gas-phase formation of MoO(NH<sub>2</sub>)<sub>2</sub>Cl<sub>2</sub> and HCl from MoO(NH<sub>2</sub>)Cl<sub>3</sub> and NH<sub>3</sub> by protonolysis by ωB97X-D3(BJ) => reaction entropy ΔS<sub>r</sub> (298 K, 1 bar) -22.6 J/(mol K), zero-point energy correction to the reaction enthalpy -4.0 kJ/mol